Calculated properties

We ran DFT-r2SCAN on Ga on Al's site next to a vacancy of O in alpha-Al2O3 in R-3c (net spin 0 μB at charge 0 and 1 μB at charge -1) and found that its mass-weighted displacement ΔQ between the charge states (0/-1) is 2.75 amu^½ Å and its largest displacement of an atom between the charge states (0/-1) is 0.25 Å.
When substitutional W on the Hf site in ferroelectric orthorhombic HfO2 (N↑ − N↓ equivalent to 2 μB at q = 0 and 3 μB at q = -1) is calculated with HISS, the mass-weighted displacement ΔQ between the charge states (0/-1) is 4.16 amu^½ Å and the largest displacement of an atom between the charge states (0/-1) is 0.29 Å.